Rb6PuO6 in R-3, No. 148 / r²SCAN / local magnetic moment on Pu 2.13 μ_B / local magnetic moment on O -0.08 μ_B
LiTl3U2Se6 in C2/m / r²SCAN+rVV10 / local magnetic moment on U 2.02 μ_B